Simulation summary

Crystal, Case, Functional, Remark, Energy relative to the bulk monoclinic (P21/c) phase and free H2O at 0 K [meV per cation], Energy of the crystal that it was cut from relative to the bulk monoclinic (P21/c) phase [meV per cation]
"t-ZrO2 (100) slab in vacuum (P42/nmc, 8 cation layers)", "indexing cell 3.6 Å × 3.6 Å × 5.2 Å, H2O uptake of 2 per 37 Å² per side", LDA on r2SCAN+rVV10 geometries, not checked against measurements, 74.9, 54.7